According to PET-OMat-S (machine-learned potential), MgIrRhAl intermetallic (F4̄3m) (+2% biaxial strain in the (001) plane) has an energy relative to the unstrained cell of 10.63 meV/atom and a mean in-plane stress, positive in tension of 5.947 GPa.